Computed values

| Crystal | System | Method | Remark | Optical effective mass (undoped host with as many holes in rigid bands) [m_e] | Unscreened plasma energy (undoped host with as many holes in rigid bands) [eV] |
|---|---|---|---|---|---|
| Mg-substituted AlP (F-43m, Al-site dopant fraction 6.25%, dopant concentration 1.5×10²¹ cm⁻³) | periodic array of neutral dopants, at the undoped r2SCAN lattice, no spin-orbit coupling | r2SCAN | the same calculation in HSE06 missed its lab check | 0.666 | 1.77 |